First-principles data

At the DFT-r2SCAN level, the (1 1 0) facet of Li2Ba2(SO4)3 (space group P213) shows an E_surf of 0.47 J m-2.